Calculations on the reaction of adsorbed MoCl$_5$ with adsorbed SiH$_3$ to form adsorbed MoCl$_4$ and SiH$_3$Cl on Mo(110) with RPBE//rev-vdW-DF2 (remark: this method puts whole depositions too far uphill) yield a reaction energy with each species adsorbed separately of -0.60 eV.
With r2SCAN+rVV10//rev-vdW-DF2, we obtain for the reaction of Ir(acac)2* with O* to form Ir(CH$_3$C(O)CC(CH$_3$)O)(acac)* and OH* on the Ir(111) surface (acac: acetylacetonate) (remark: this method puts whole depositions too far uphill) a reaction energy with each species adsorbed separately of -0.54 eV.
Calculations on the reaction Rh(acac)(CO)2* + O* → Rh(acac)(CO)* + CO2* on Rh(211) (acac: acetylacetonate) with r2SCAN+rVV10//rev-vdW-DF2 (remark: this method puts whole depositions too far uphill; the slab's lower magnetic state isn't used) yield a reaction energy with each species adsorbed separately of 0.21 eV.
Calculations on SiI$_3$CH$_3$* → SiI$_2$CH$_3$* + I* on the Si-terminated TaSi$_2$(10$\bar{1}$2) surface with rev-vdW-DF2 (remark: not checked against measurements; the surface itself rearranges) yield a reaction energy with each species adsorbed separately of -1.51 eV.
With RPBE//rev-vdW-DF2, we obtain for the reaction Al(CH3CH(CH2)CH3)2(dmap)* → Al(CH3CH(CH2)CH3)(dmap)* + CH3CH(CH2)CH3* on Al/Ni-terminated NiAl(110) (dmap: 1-dimethylamino-2-propoxide) (remark: this method puts whole depositions too far uphill) a reaction energy with each species adsorbed separately of -0.20 eV.
With r2SCAN+rVV10//rev-vdW-DF2, we obtain for the decomposition of surface-bound SiHCl$_2$ to surface-bound SiHCl and chlorine adatom on W(110) (remark: not checked against measurements) a reaction energy with each species adsorbed separately of -1.17 eV.
With RPBE//rev-vdW-DF2, we obtain for the decomposition of surface-bound CH$_2$CHC(O)CHC to surface-bound CHCHC(O)CHC and hydrogen adatom on Ru(0001) (remark: not checked against measurements) a reaction energy with each species adsorbed separately of -0.13 eV.
With HSE06-D3(BJ)//r2SCAN+rVV10, we obtain for the reaction O-H* + HfCp2Me2 → O-Hf(C5H5)2Me* + CH4 (HfCp2Me2 = bis(cyclopentadienyl)dimethylhafnium) at a full inhibitor layer of acetic acid (bound by AcOH + OH* → C2H3O2* + H2O; 6.7 per nm²), less one molecule per cell, on amorphous HfO$_2$ with 6.7 OH/nm² (lateral cell area: 1.19 nm²) (remark: not checked against measurements; a surface atom is drawn up, over an unknown barrier; one patch of a glass that a learned potential made) a ΔE, separated reactants → adsorbed products of -1.49 eV and a ΔE, separated reactants → separated products of -1.26 eV.
Calculations on the etch step (*N)2(*NH)SiCl + H2O(g) → (*N)2SiCl(OH)···*NH2 (H2O adding across the Si-N back bond (to *NH)) on (0001) surface of β-Si$_3$N$_4$ terminated by NH$_2$ (6.0 nm⁻²) and NH (6.0 nm⁻²) (periodic slab with a lateral area of 1.50 nm²) with HSE06-D3(BJ)//r2SCAN+rVV10 with a CCSD(T) cluster correction (remark: not checked against measurements; other bonds change too; the product isn't quite the equation's) yield a relative energy of the product (separated reactants = 0) of -0.94 eV.
Calculations on the reaction O-H* + Hf(NEtMe)4 → O-Hf(NEtMe)3* + HNEtMe (Hf(NEtMe)4 = tetrakis(ethylmethylamido)hafnium) at a full inhibitor layer of acetic acid (bound by AcOH + OH* → C2H3O2* + H2O; 3.4 per nm²), less one molecule per cell, on amorphous SiO$_2$ with 4.1 OH/nm² (lateral cell area: 1.45 nm²) with rev-vdW-DF2//r2SCAN+rVV10 (remark: not checked against measurements; one patch of a glass that a learned potential made; the separated products may be too high; the slab has a lower form) yield a ΔE, separated reactants → separated products of -1.32 eV.
With rev-vdW-DF2, we obtain for the reaction NH$_3$* + F* → NH$_2$* + HF* on Al-terminated Al$_3$Ta(110) (remark: not checked against measurements) a reaction energy with each species adsorbed separately of 1.05 eV.
Calculations on the reaction PH2* → PH* + H* (decomposition of an adsorbed fragment; the group's H moves to a surface Si atom that is two bonds from its site, and its P atom bonds to a surface Si atom that is bonded to its site) at the two atoms of one dimer (Si-PH2 and Si-H) on otherwise clean Si (001)-2×1 surface with +1.5% in-plane lattice strain (2.44 nm² slab cell) with RPBE//r2SCAN+rVV10 (remark: not checked against measurements; a bare dimer is flat rather than buckled in some state; on this stretched face a flat dimer may be lower) yield a reaction energy ΔE of 0.14 eV and a reaction energy to the product, at the best site found of -0.42 eV.